DFT results

Q: What does LAK on r2SCAN geometries give for a Ga atom (bonded to 4 O; 3.92 Å from the defect) at an O vacancy (charge 0; the missing O was bonded to 1 In, 1 Ga and 1 Zn; nearest metals In at 1.7 Å, Zn at 2.0 Å, Ga at 2.1 Å, Zn at 2.8 Å and Ga at 3.1 Å) in amorphous InGaZnO₄ generated with a cooling rate of 3 K/ps (remark: such values missed their lab check; a learned potential made the glass; it may ionize in a larger cell)?
A: The quadrupole coupling C_Q of ⁷¹Ga is -17.1 MHz.

Task: estimate the HSE06 on r2SCAN geometries result for a Ga atom (bonded to 5 O; 3.48 Å from the defect) at an O vacancy (charge +2; the missing O was bonded to 3 Ga; nearest metals Ga at 2.2 Å, Ga at 2.4 Å, Ga at 2.7 Å, Ga at 3.4 Å and Ga at 3.5 Å) in Ga₂O₃ in the amorphous phase (remark: such values missed their lab check; a learned potential made the glass).
Answer: quadrupole coupling C_Q of ⁷¹Ga -10.4 MHz

Task: estimate the HSE06 on r2SCAN geometries result for a Ga atom (bonded to 4 O at 1.82 to 1.88 Å) in amorphous In-Ga-Zn-O (In:Ga:Zn = 1:3:2) (defect-free, quenched sample 5) (remark: such values missed their lab check; a learned potential made the glass).
Answer: quadrupole coupling C_Q of ⁷¹Ga 7.7 MHz

Task: estimate the LAK on r2SCAN geometries result for a Ga atom (bonded to 4 O; 2.64 Å from the defect) at an O vacancy (charge +2; the missing O was bonded to 2 Ga and 2 Zn; nearest metals Ga at 1.8 Å, Zn at 2.3 Å, Zn at 2.6 Å, Ga at 2.6 Å and Zn at 3.0 Å) in amorphous Ga-Zn oxide (Ga:Zn = 2:1) (remark: such values missed their lab check; a learned potential made the glass; includes a lasting rearrangement of the glass).
Answer: quadrupole coupling C_Q of ⁷¹Ga 11.6 MHz